Computed values

* In$_{2}$LiSbTe$_{2}$ (space group I$\bar{4}$m2): rev-vdW-DF2 (remark: without LO-TO splitting) highest Γ-point phonon frequency 337 1/cm